DFT results

Q: What does ωB97M-V/SMD//B3LYP-D4 with no outer waters give for the aqueous [Au(C5H7O2)(OH)]⁻ ion (linear, singlet, ligand bound by 1 C; ligand, in any protonation state: acetylacetonate)?
A: The IAO charge on Au is 0.45 e, the intrinsic atomic orbital charge on the acetylacetonate ligand is -0.72 e, the OH ligand charge (IAO) is -0.73 e and the IAO charge on the most positive H is 0.373 e.